Simulation summary

Q: What does DFT-PBEsol give for FeCN2 in P6_3/mmc (remark: not the ground state)?
A: The density of states within about 0.2 eV of the Fermi level is 0.555 states/eV per atom, the spin polarisation near the Fermi level is -45.97 % and the largest spin moment on one atom is 3.260 μB.

Q: What does PBE0-1/3 give for Al2Ga4SeS5 in Cm?
A: The calculated band gap is 3.5 eV.

Task: estimate the r2SCAN+rVV10 result for Zn substituting for Zr in ZrS3 in P21/m (1 in 8).
Answer: substitution energy 6.1 eV

Task: estimate the DFT-PBEsol result for AgAuMn in I4mm.
Answer: elastic constant C33 182.1 GPa, elastic constant C44 70.34 GPa and largest spin moment on one atom 3.906 μB

Q: What does DFT-HSE06 give for a neutral As antisite on the In site (site 2 of 2) in ordered In0.5Al0.5P0.25As0.75 in P3m1 (relative to the pure elements, supercell of 32 atoms)?
A: The defect formation energy is 1.9 eV.

Task: estimate the DFT-HSE06 result for a neutral Ga-on-Ge antisite (site 2 of 3) in La2Cu3GaGe4 in P-4m2 (30-atom cell).
Answer: density of states within about 0.4 eV of the Fermi level 0.216 states/eV per atom

Q: What does DFT-r2SCAN give for Pt substituting for Pd (site 4 of 4) in Sc2Pd9Te in P4/mmm (5.56% Pt)?
A: The lattice constant a is 3.981 Å, the lattice constant c is 12.14 Å, the mean distance from the doped site to its 12 nearest neighbours is 2.844 Å and the change in volume per atom is 0.154 %.

Task: estimate the DFT-r2SCAN result for the (11-20) KCs2I3 surface in P-3m1 (film thickness 7.9 Å).
Answer: electron affinity 1.3 eV

Task: estimate the optB88-vdW result for Ag substituting for Pt in PtCu3 in Pm-3m (1 in 8).
Answer: density of states within about 0.4 eV of the Fermi level 0.391 states/eV per atom

Task: estimate the DFT-HSE06 result for Al2Si2SO5 in Cm.
Answer: mean distance from O to its nearest neighbour 1.668 Å and mean distance from S to its nearest neighbour 2.112 Å

Task: estimate the DFT-r2SCAN result for the neutral Al vacancy (site 1 of 6) in Al3NAsSb in Cm (supercell size: 36 atoms).
Answer: density of states within about 0.4 eV of the Fermi level 0.160 states/eV per atom

Q: What does DFT-r2SCAN give for substitutional Zn on the Cd site (site 6 of 7) in ordered Mg0.125Cd0.875S0.125Se0.875 in P3m1 (1 out of 21)?
A: The substitution energy is -0.1 eV.

Task: estimate the DFT-PBEsol result for the (10-11) surface of CeAl2Ge2 in P-3m1 (9.7 Å film).
Answer: density of states within about 0.2 eV of the Fermi level 1.696 states/eV per atom, spin polarisation near the Fermi level 70.57 % and largest spin moment on one atom 0.827 μB

Q: What does DFT-r2SCAN give for a neutral Ir vacancy in CoIrSi4 in P4/mmm (24-atom cell, from the pure elements)?
A: The defect formation energy is 3.3 eV.

Task: estimate the DFT-PBEsol result for the (11-20) CuSrBaGe surface in R3m (film thickness 6.5 Å).
Answer: work function 2.7 eV

Q: What does r2SCAN+SOC give for a neutral Ga interstitial in InGaNAs in Pmm2 (32-atom cell)?
A: The density of states within about 0.4 eV of the Fermi level is 0.144 states/eV per atom.

Task: estimate the DFT-r2SCAN result for ordered RbI1.75Cl0.25 in Amm2.
Answer: volume 50 Å³ per atom

Task: estimate the DFT-r2SCAN result for AlAg2Y3 in C2/m.
Answer: density of states within about 0.4 eV of the Fermi level 0.699 states/eV per atom, shear modulus (Hill average) 28.50 GPa, Young's modulus (Hill average) 75.29 GPa, Poisson's ratio (Hill average) 0.321, longitudinal speed of sound in a polycrystal 4.277 km/s and transverse speed of sound in a polycrystal 2.196 km/s

Q: What does DFT-r2SCAN give for the (110) BiAu surface in Fm-3m (film thickness 18.6 Å)?
A: The density of states within about 0.2 eV of the Fermi level is 0.476 states/eV per atom.

Task: estimate the DFT-HSE06 result for substitutional Zn on the Cu site (next to 5 Al, 2 Cu and 3 Pt) in Al4Cu3Pt2 in P2/m (1 out of 12).
Answer: substitution energy 0.2 eV

Task: estimate the DFT-HSE06 result for the (001) NbTiGe surface in I4/mmm (film thickness 14.2 Å).
Answer: calculated band gap 0.0 eV

Q: What does HISS give for the (100) surface of CoNi4 in I4/m (8.2 Å film) (remark: doubtful: it includes the strain energy of another functional's geometry)?
A: The surface energy is 1.2 J/m².

Q: What does DFT-HSE06 give for a neutral In-on-As antisite (site 3 of 3) in InGa5As3Sb3 in Pm (24-atom cell)?
A: The calculated gap between filled and empty levels is 0.000 eV.

Task: estimate the DFT-HSE06 result for substitutional As on the Sb site (site 2 of 3) in PdRh3Ba2Sb4 in C222 (1 out of 12).
Answer: density of states within about 0.4 eV of the Fermi level 0.443 states/eV per atom